NaAg$_{4}$Ga$_{2}$(111) (P4$_{2}$/mnm) by r²SCAN → work function φ 3.8 eV